At the PBEsol level, a K atom occupying a Cs lattice site in Cs2ZrBr5I (space group No. 107) (1 of 8 replaced) shows a substitution energy of 0.46 eV.
According to r2SCAN, a neutral F vacancy in CsNi2F6 (cesium nickel fluoride) (space group No. 141) (periodic cell with 36 atoms) has a mean outward relaxation of the nearest neighbours around the defect of 0.111 Å and a largest displacement magnitude among host-lattice atoms of 0.242 Å.
According to vdW-DF2, F substituting for O in SrZnO2 (space group P3121) (1 in 18) (remark: doubtful: it includes the strain energy of another functional's geometry) has a substitution energy of 0.00 eV.
According to rev-vdW-DF2, the (100) surface of PbSnSe2 (space group P4/nmm) (6.5 Å film) has an electron affinity (EA) of 4.11 eV.
At the optB86b-vdW level, a Rb atom occupying a K lattice site in KYRuH6 (potassium yttrium ruthenium hydride) (space group No. 216) (1 of 8 replaced) (remark: doubtful: it includes the strain energy of another functional's geometry) shows a substitution energy of 0.86 eV.
According to r²SCAN+D3(BJ), a Ga atom occupying a Nb lattice site in cation-ordered rock-salt Li3NbO4 (1 of 4 replaced) has a calculated widest gap in the density of states around E_F of 3.641 eV and a calculated HOMO-LUMO gap of 0.715 eV.
At the BLYP level, TaNb3Ni2Si4 (tantalum niobium nickel silicide) (space group No. 8) (remark: doubtful: it includes the strain energy of another functional's geometry) shows an E_f of -0.43 eV per atom.
According to SG4, a neutral La-on-Zn antisite (14-fold site) in intermetallic La4PtZn3 (space group No. 123) (pure-element reservoirs, 32-atom supercell) (remark: doubtful: it includes the strain energy of another functional's geometry) has a defect formation energy of 0.87 eV.
According to PBEsol, intermetallic TiRh (space group No. 63) has an E_f of -0.75 eV per atom. Experimentally, TiRh (phase not stated) has a formation enthalpy of -0.741 eV/atom (calorimetry at 1400 K, high-temperature mixing calorimetry).
According to HSE06, the intermetallic LaIrSn3(100) surface (space group No. 107) (film thickness 9.5 Å) has a work function Φ of 4.17 eV.
At the PBEsol level, NiTaO4 (nickel tantalum oxide) (space group No. 109) shows a Debye temperature (elastic) of 507.7 K.
At the LDA level, HfVS4 (hafnium vanadium sulfide) (space group No. 164) shows a D(E) averaged from about 0.4 eV below to about 0.4 eV above E_F of 0.445 states/eV per atom, a spin polarization around the Fermi energy of 65.63 % and a largest on-site spin moment of 1.151 μ_B.
At the PBEsol level, Li2LaSbO4 (space group No. 74) shows a harmonic average of the effective mass of holes over crystal directions of 0.189 m0.
According to HSE06, an Al atom occupying a Si lattice site (site 3 of 10) in Si5C (space group No. 8) (1 of 30 replaced) has a D(E) averaged from about 0.4 eV below to about 0.4 eV above E_F of 0.042 states/eV per atom.
At the optPBE-vdW level, a neutral Si vacancy (5-fold site) in Y2Pd4ZnSi3 (yttrium palladium zinc silicide) (space group No. 115) (pure-element reservoirs, 30-atom supercell) (remark: doubtful: it includes the strain energy of another functional's geometry) shows a defect formation energy of 0.88 eV.
According to HSE06, a Rh atom occupying a Ni lattice site in perovskite LaNiO3 (space group No. 167) (12.5% Rh doping) (remark: doubtful) has a total magnetic moment per cell of 7 μ_B and a largest on-site spin moment of 1.502 μ_B.
At the HSE12s level, the intermetallic PtAl3(100) surface (space group No. 62) (film thickness 10.2 Å) (remark: doubtful: it includes the strain energy of another functional's geometry) shows a surface energy per unit area of 1.65 J m-2.
At the optB86b-vdW level, the (11-20) surface of CuIrS2 (space group R-3m) (3.6 Å film) (remark: doubtful: it includes the strain energy of another functional's geometry) shows a surface energy per unit area of 1.00 J m-2.
At the HSE06 level, ZnCd4Se4S (space group No. 82) shows an atomic volume of 27.0 A^3/atom.
According to HSE06, the intermetallic AuNiBi2(10-10) surface (space group No. 164) (film thickness 3.8 Å) (remark: doubtful: it includes the strain energy of another functional's geometry) has a surface energy per unit area of 0.34 J m-2.
At the PBEsol level, an In atom occupying a vanadium lattice site in B2 VRu (space group No. 221) (25% In doping) shows a D(E) averaged from about 0.4 eV below to about 0.4 eV above E_F of 1.148 states/eV per atom, a spin polarization around the Fermi energy of 10.92 %, a total magnetic moment per cell of 0.508 μ_B and a largest on-site spin moment of 0.190 μ_B.
At the vdW-DF3-opt1 level, the BaBiS2F(100) surface (space group No. 129) (film thickness 4.2 Å) (remark: doubtful: it includes the strain energy of another functional's geometry) shows a surface energy per unit area of 0.44 J m-2.
According to rev-vdW-DF2, an I atom occupying a Te lattice site (site 1 of 3) in ZrTe3 (zirconium telluride) (space group No. 11) (1 of 24 replaced) has a D(E) averaged from about 0.4 eV below to about 0.4 eV above E_F of 0.302 states/eV per atom.
According to r2SCAN, a Se atom occupying an As lattice site (site 3 of 4) in InGa5N2As4 (space group No. 6) (1 of 8 replaced) has a substitution energy of -0.26 eV.